Calculated properties

2H-WS2 (P63/mmc), La on W's site, in the growth that favours it most, with chemical potentials relative to the elements of -5.71 eV for La and -1.92 eV for W by r2SCAN+rVV10 with HSE06 band edges (remark: not converged with the cell's size; not checked against measurements) → defect formation energy ΔH_D,q (q = 0, E_F = E_V) 6.08 eV, defect formation energy ΔH_D,q (q = -1, E_F = E_V) 6.49 eV, defect formation energy ΔH_D,q (q = -2, E_F = E_V) 7.26 eV, formation energy (E_F = E_g/2) 5.68 eV
gallium nitride, Mo(Ga), best-case growth conditions for incorporation, μ_Mo = -0.16 eV and μ_Ga = -0.27 eV with the elemental standard states as zero by r2SCAN with HSE06 band edges (remark: an unsure finite-size correction; not checked against measurements) → defect formation energy ΔH_D,q (q = +3, E_F = E_V) -2.29 eV
aluminum nitride, Wᵢ, growth conditions chosen to minimise the dopant's formation energy, W chemical potential 0 eV referenced to the element by r2SCAN with HSE06 band edges (remark: a lower state may be missing; an unsure finite-size correction; not checked against measurements) → defect formation energy ΔH_D,q (q = +3, E_F = E_V) 2.73 eV, defect formation energy ΔH_D,q (q = +2, E_F = E_V) 4.93 eV, formation energy (E_F = E_g/2) 10.53 eV
2H-WSe2 (P63/mmc), Fe on W's site, in the growth that favours it most, with chemical potentials relative to the elements of -0.64 eV for Fe and -1.46 eV for W by r2SCAN+rVV10 with HSE06 band edges (remark: not checked against measurements) → defect formation energy ΔH_D,q (q = +2, E_F = E_V) 1.74 eV, defect formation energy ΔH_D,q (q = +1, E_F = E_V) 1.54 eV, defect formation energy ΔH_D,q (q = 0, E_F = E_V) 1.87 eV, defect formation energy ΔH_D,q (q = -1, E_F = E_V) 2.64 eV, defect formation energy ΔH_D,q (q = -2, E_F = E_V) 3.92 eV, defect formation energy ΔH_D,q (q = -3, E_F = E_V) 5.41 eV